Calculated properties

Calculations on C7H5N3S2 (P21/c, #14) with r2SCAN+rVV10 shifted to the HSE06 gap yield a n(589 nm, E ⊥ ab) of 1.68, an a-axis refractive index at 589 nm of 2.28 and a refractive index nb at 589 nm of 2.43.
Calculations on At2 Ca1 Cl2 Cs2 (I4/mmm, #139) with r2SCAN+rVV10 shifted to the HSE06 gap yield a refractive index at 589 nm (E ⊥ c) of 1.86 and a refractive index nc at 589 nm of 1.90.
Calculations on Cr1 I1 K1 O6 (P21/c, #14) with r2SCAN+rVV10 shifted to the HSE06 gap yield a refractive index at 589 nm nearly parallel to a* of 2.05, a refractive index nb at 589 nm of 2.06 and a refractive index n for 589 nm light polarised at 7° to the c axis of 2.17.
With r2SCAN+U shifted to the HSE06 gap, we obtain for C1 Cr1 Na2 O7 Si1 (P21/m, #11) a principal refractive index at 589 nm (45° from a) of 1.77, a refractive index n for 589 nm light polarised at 44° to the c axis of 1.96 and a refractive index nb at 589 nm of 2.12.
Calculations on Mg1 O6 Rh1 Y2 (R3, #146) with r2SCAN shifted to the HSE06 gap yield a refractive index at 589 nm (E ⊥ c) of 2.25 and a refractive index nc at 589 nm of 1.79.
With r2SCAN+U+rVV10 shifted to the HSE06 gap, we obtain for Cl4 Cs1 Fe1 Li1 (P-1, #2) a n (λ = 589 nm, E at 8° to b) of 1.75, a principal refractive index at 589 nm (34° from a) of 1.76 and a refractive index n for 589 nm light polarised at 16° to the c axis of 1.79.
With r2SCAN+rVV10 shifted to the HSE06 gap, we obtain for RbSn2Cl5 (I4/mcm) a refractive index at 589 nm (E ⊥ c) of 2.16 and a refractive index nc at 589 nm of 2.06.
Calculations on Tl2SrThCl8 (Pmmm) with r2SCAN+rVV10 shifted to the HSE06 gap yield an a-axis refractive index at 589 nm of 1.90, a refractive index nb at 589 nm of 1.96 and a refractive index nc at 589 nm of 1.93.
With r2SCAN+rVV10 shifted to the HSE06 gap, we obtain for TbAg3(CN)6·3H2O (P63/mcm) a refractive index at 589 nm (E ⊥ c) of 1.95 and a refractive index nc at 589 nm of 1.99.
With r2SCAN shifted to the HSE06 gap, we obtain for Ag1 Ca1 S1 Se2 Y1 (Cmcm, #63) an a-axis refractive index at 589 nm of 2.82, a refractive index nb at 589 nm of 2.82 and a refractive index nc at 589 nm of 2.74.
With r2SCAN shifted to the HSE06 gap, we obtain for S3 Tb2 (Pnma, #62) an a-axis refractive index at 589 nm of 2.87, a refractive index nb at 589 nm of 2.86 and a refractive index nc at 589 nm of 2.90.
With r2SCAN+rVV10 shifted to the HSE06 gap, we obtain for Br8 K2 Na1 Np1 (P2/m, #10) a principal refractive index at 589 nm (32° from a) of 1.84, a refractive index nb at 589 nm of 1.89 and a refractive index n for 589 nm light polarised at 31° to the c axis of 2.03.
Calculations on Be1 F4 In1 Rb1 (P21/m, #11) with r2SCAN shifted to the HSE06 gap yield a refractive index n for 589 nm light polarised at 46° to the c axis of 1.62, a principal refractive index at 589 nm (21° from a) of 1.70 and a refractive index nb at 589 nm of 1.82.
Calculations on C10H12N2O10Zn2 (P21/c, #14) with r2SCAN+rVV10 shifted to the HSE06 gap yield a refractive index n for 589 nm light polarised at 13° to the c axis of 1.61, a refractive index nb at 589 nm of 1.66 and a principal refractive index at 589 nm (55° from a) of 1.70.
With r2SCAN shifted to the HSE06 gap, we obtain for Ba3 O7 Ti2 (I4/mmm, #139) a refractive index at 589 nm (E ⊥ c) of 2.24 and a refractive index nc at 589 nm of 2.29.
With r2SCAN shifted to the HSE06 gap, we obtain for Ni2 Sb2 Sc1 Y1 (Pm, #6) a refractive index at 589 nm nearly normal to the ab plane of 4.35, a refractive index nb at 589 nm of 4.33 and a principal refractive index at 589 nm (4° from a) of 4.37.